We ran r2SCAN on HgTeSe2 (#12) and found that its r2SCAN high-frequency relative permittivity is 17.57.

When Ba2OTe (P4/nmm) is calculated with r2SCAN, the r2SCAN high-frequency relative permittivity is 4.84.

When Ca2V2O7 (#2) is calculated with r2SCAN, the r2SCAN high-frequency relative permittivity is 3.78.

We ran r2SCAN on NaTlO2 (R-3m) and found that its r2SCAN high-frequency relative permittivity is 4.68.

We ran r2SCAN on Zn5TeSe4 (#119) and found that its r2SCAN high-frequency relative permittivity is 6.73.

When BiAl7C32N16H32Br24 (#5) is calculated with r2SCAN, the r2SCAN high-frequency relative permittivity is 3.11.

When Sc2SnO5 (#15) is calculated with r2SCAN, the r2SCAN high-frequency relative permittivity is 3.99.

We ran r2SCAN on SrTi2O5 (#5) and found that its r2SCAN high-frequency relative permittivity is 4.78.

We ran r2SCAN on K2Ag2SnSe4 (#13) and found that its r2SCAN high-frequency relative permittivity is 5.69.

When CaY2BeO5 (#62) is calculated with r2SCAN, the r2SCAN high-frequency relative permittivity is 4.15.

When SiO2 (amorphous) is measured, the electronic permittivity is 2.13 (293 K, square of refractive index). We ran r2SCAN on keatite (SiO2) (#96) and found that its r2SCAN high-frequency relative permittivity is 2.27.

When GeSi2S6 (#15) is calculated with r2SCAN, the r2SCAN high-frequency relative permittivity is 5.18.